At the DD-RSH-CAM level, Ru_Mo in α-molybdenum(IV) telluride shows a nearest-neighbor Ru-Te distance (charge state +1) of 2.61 Å, an off-centre displacement of the Ru atom at charge +1 of 0.21 Å, a nearest-neighbor Ru-Te distance (charge state 0) of 2.58 Å, an off-centre displacement of the Ru atom at charge 0 of 0.33 Å, a nearest-neighbor Ru-Te distance (charge state -1) of 2.58 Å and an off-centre displacement of the Ru atom at charge -1 of 0.34 Å.

According to hybrid DFT (HSE06), interstitial Ru in rhombohedral Sb2Te3 (R-3m) has a nearest-neighbor Ru-Te distance (charge state +1) of 2.74 Å and a nearest-neighbor Ru-Sb distance (charge state -2) of 2.54 Å.